Simulation summary

Calculations on a surface Hf atom (bonded to 5 O and H, and to C of the adsorbate; 0.8 Å below the adsorbate-free surface's top heavy atom) beside intact adsorbed ZnEt2 on bare monoclinic-phase HfO2 (001) substrate (adsorbate coverage of 0.95 per nm²) with PBEsol ΔSCF on r2SCAN+rVV10 geometries (remark: its lab check passed, but had no case like this; the surface is metastable, as it has a lower form; its calibration, in a metal, may not carry over; less sure for a transition metal in a compound) yield a Hf 4f7/2 core ionization energy (relative to the vacuum level of the surface with no adsorbate, calibrated using one experimental peak) of 21.99 eV.